r²SCAN on r²SCAN+rVV10 geometries predicts that a surface Ru atom (bonded to O and 9 Ru, and to Br of the adsorbate; 1.2 Å below the adsorbate-free surface's top heavy atom; one of 3 alike) beside intact adsorbed HfBr4 on (2×2)-O/Ru(0001) (0.25 ML, hcp hollow) (areal coverage of 0.99 per square nanometer) (remark: partly dissociated, with a bond stretched by over 18%; a bond of the surface opens) has a Bader charge on Ru in the ground state of 0.29 e, a Ru Bader charge (core-hole state, incl. hole charge) of -0.03 e and a max–min spread in initial-state Ru 3d5/2 chemical shifts among like atoms of 0.09 eV.